Fe at the Al position (Fe_Al) in 2H-aluminum nitride (charge -1, spin 2, about Cs symmetry, nucleus: Al with 4 N at 1.84 to 1.91 Å, 3.11 Å from the atom with the most spin, mean of 2 alike) was studied in HSE (remark: the isotropic part lacks core polarization), where its ²⁷Al isotropic hyperfine coupling constant equals 1.89 MHz and its axial part b of the aluminum-27 hyperfine interaction (A∥ = A_iso + 2b) equals 0.59 MHz. Ca on Al's site next to Zr on Al's site in alpha-Al2O3 (R-3c) (charge +1, spin 1/2, about C1 symmetry, nucleus: Al with 6 O at 1.79 to 2.19 Å, 2.19 Å from the atom with the most spin) was studied in HSE (remark: the isotropic part lacks core polarization), where its ²⁷Al isotropic hyperfine coupling constant equals -22.6 MHz and its axial part b of the aluminum-27 hyperfine interaction (A∥ = A_iso + 2b) equals 0.48 MHz. Within HSE, Al at the Si position next to Hf at the Si position (Al_Si–Hf_Si) in α-quartz silica (charge 0, spin 1/2, about C1 symmetry, nucleus: Al with 4 O at 1.68 to 1.79 Å, part of the defect, 1.79 Å from the atom with the most spin) (remark: HSE06, which gave the structure, may spread the hole too far; the isotropic part lacks core polarization) is found to have a ²⁷Al isotropic hyperfine coupling constant of -28.2 MHz and an axial part b of the aluminum-27 hyperfine interaction (A∥ = A_iso + 2b) of 0.66 MHz.